DFT results

Calculations on Ca₈Ti₁₅SiO₄₀ [Cm, monoclinic] with r2SCANh yield an E_f of -3.39 eV per atom.

Calculations on LiAgTiF6 [P-31c] with r²SCAN yield a G-modulus of 15 GPa and a Young's modulus E of 40 GPa.

With DD-r2SCANH with spin-orbit coupling, we obtain for MgAs4 [P41212] a calculated VBM–CBM gap of 1.48 eV.

With r²SCAN, we obtain for Y₂Ni₂In [Cmmm, orthorhombic] a G-modulus of 40 GPa and a Young's modulus E of 103 GPa.